Calculated properties

N vacancy near the interface of SiO2 on the polar faces of GaN, 3.9 Å into the GaN from interface 1, the Ga face, (0001), of GaN against SiO2, at a site bonded to 4 Ga by HISS (remark: one site in one model; not converged with the cell's size; the same calculation in HSE06 missed its lab check) -> defect transition level (+3/+1) above EV of GaN 0.90 eV